According to r2SCAN+rVV10, tetragonal AuGaTe2 (I-42m, #121) has a magnetization M of 0.0 μ_B/atom.
At the r2SCAN+rVV10 level, monoclinic Mo2Te6W (Cm, #8) shows a magnetization M of 0.0 μ_B/atom.